Calculated properties

formula, space group, method, lowest q = 0 optical phonon frequency ν_opt (minus sign if imaginary) [cm⁻¹]
CuHg2GaTe4, I-42m, PET-OMat-S (machine-learned potential), 30.16
NbMoRuCu, F-43m, PET-OMat-S (machine-learned potential), 121.1